Calculated properties

HSE06 run on VPd3 (Fmmm, no. 69) finished: density of states within about 0.4 eV of the Fermi level = 0.408 states/eV per atom, spin polarisation near the Fermi level = 4.82 %, largest spin moment on one atom = 2.317 μB
LDA run on In2CuGa3O6 (C2/m, no. 12), -1.5% biaxial strain in the (001) plane finished: density of states within about 0.4 eV of the Fermi level = 0.219 states/eV per atom
LDA (VWN) run on Mn2Au3Cu (P4/mmm, no. 123) finished: density of states within about 0.4 eV of the Fermi level = 0.587 states/eV per atom, largest spin moment on one atom = 3.615 μB
PBEsol run on Zn3CoN (P4/mmm, no. 123) finished: density of states within about 0.4 eV of the Fermi level = 0.426 states/eV per atom, spin polarisation near the Fermi level = -8.44 %, largest spin moment on one atom = 0.580 μB
HSEsol run on Y2HfN2 (C2/m, no. 12) finished: density of states within about 0.4 eV of the Fermi level = 0.460 states/eV per atom
r2SCAN run on ordered TiS0.5Se0.5Te (P3m1, no. 156) finished: density of states within about 0.4 eV of the Fermi level = 0.466 states/eV per atom
PBEsol run on MnPtO4 (I41md) (remark: not the ground state) finished: density of states within about 0.4 eV of the Fermi level = 0.366 states/eV per atom, spin polarisation near the Fermi level = 32.22 %, largest spin moment on one atom = 2.415 μB
PBEsol run on HfMoCN (P-6, no. 174) finished: density of states within about 0.4 eV of the Fermi level = 0.448 states/eV per atom, shear modulus (Hill average) = 113.3 GPa, Young's modulus (Hill average) = 297.0 GPa, elastic constant C11 = 385.3 GPa, elastic constant C12 = 213.8 GPa, elastic constant C13 = 152.4 GPa